Simulation summary

Task: estimate the r2SCAN meta-GGA result for orthorhombic H6 Hf1 Ni2 Sc1 (Amm2).
Answer: average volume per atom 8 Å3/atom

Q: What does r2SCAN+rVV10 give for Cu2C6N5H4Br (Cc)?
A: The E_form is 0.1 eV/atom.

Q: What does r2SCAN meta-GGA give for orthorhombic Ba3 I2 O5 W1 (Imm2)?
A: The E_form is -2.7 eV/atom.

Task: estimate the r2SCAN meta-GGA result for hexagonal K1 P2 Pd2 Y1 (P63/mmc).
Answer: crystallographic density D_x 5.18 g/cm³, energy relative to competing phases 20 meV/atom, E_coh 4.29 eV/atom and N(E_F) 0.51 per eV per atom

Task: estimate the r2SCAN meta-GGA result for hexagonal B4 Sc1 V1 (P6/mmm).
Answer: E_form -0.9 eV/atom

Task: estimate the r2SCAN+rVV10 result for Li2MgSnSe4 (I-42m).
Answer: average volume per atom 25 Å3/atom

Task: estimate the r2SCAN meta-GGA result for LuRu3B2 (P6/mmm).
Answer: magnetization M 0.0 μB/atom

Q: What does r2SCAN meta-GGA give for orthorhombic Al7 Ga2 (Cmmm)?
A: The average volume per atom is 16 Å3/atom.

Q: What does GW (G0W0@r2SCAN) give for orthorhombic Cl1 F6 O2 P1 (Cmm2) (start: r²SCAN)?
A: The calculated band gap is 6.3 eV.

Q: What does r2SCAN meta-GGA give for monoclinic F3 Mo2 O6 Rb3 (Cm)?
A: The average volume per atom is 17 Å3/atom.

Q: What does r2SCAN meta-GGA give for tetragonal Ge2 Mg1 Pr2 (P4/mbm)?
A: The E_form is -0.9 eV/atom.

Task: estimate the r2SCAN meta-GGA result for orthorhombic Ga1 O4 V1 (Cmcm).
Answer: magnetization M 0.0 μB/atom